reidite (ZrSiO4) (I41/a), Re substituting for Zr, 1 in 8 | HSE06 (remark: doubtful) | calculated widest gap near the Fermi level 2.868 eV [measured: undoped ZrSiO4 (amorphous): band gap 6.0 eV]
Hg2Zn5S4Se3 (#8), neutral vacant S site (Va_S) (site 2 of 4), supercell size: 42 atoms | r2SCAN | mean outward shift of the defect site's first shell of neighbours -0.196 Å | largest shift of a host atom 0.737 Å
cesium hexafluoroaurate(V) (#148), (11-20) slab, thickness t = 4.0 Å | optB88-vdW (remark: doubtful: it includes the strain energy of another functional's geometry) | surface energy 0.2 J/m²
Ag2GeTe3 (Imm2), (010) surface, 13.1 Å film | LDA (remark: doubtful: it includes the strain energy of another functional's geometry) | surface energy 0.3 J/m²
Sc5SbSe4 (#71), (010) slab, thickness t = 9.7 Å | MACE-MPA-0 (machine-learned potential) | surface energy 0.8 J/m²
ScInN2 (#156) | PBEsol | elastic Debye temperature 383.6 K
TiZrTaSe6, Cd-on-Ti substitution (Cd_Ti) in a sheet, 1/4 substitution | r2SCAN | lattice constant a 6.370 Å | height between the outermost atoms 3.253 Å | mean distance from the doped site to its 6 nearest neighbours 2.798 Å | change in area per atom 2.782 %
TiMo8 (#12), (010) slab, thickness t = 6.6 Å | EAM (force field) | surface energy 2.1 J/m²